{"formula": "bare Cu(111) surface", "case": "reaction Hf(NMe2)4 → Hf(NMe2)3* + NMe2* (Hf(NMe2)4 = tetrakis(dimethylamido)hafnium) at a full inhibitor layer of isopropanol (bound by iPrOH → C3H7O* + ½ H2; 3.4 per nm²), surface cell area 1.48 nm², p = 10 Pa", "xc": "transition-state theory on optB88-vdW//r²SCAN+rVV10", "remark": "not checked against measurements; from a constrained structure, not a true saddle; the inhibitors move aside, over an unknown barrier; with estimated vibrations", "log10 of the rate constant of the reaction from the adsorbed state in s⁻¹ (250 °C)": -12.7}